* bare Mo(110), gain peak (mostly the antisymmetric C-H stretch of CH3 bonded to C) in the infrared difference spectrum (after less before, reacting groups only, field normal to the surface, 20 cm-1 line width) of the step ZnEt2 → ZnEt* + Et*, 1.1 nm² cell: r²SCAN+rVV10 (remark: such values missed their lab check in r2SCAN+rVV10; the product may have lower forms) harmonic normal-mode frequency 3016 cm^-1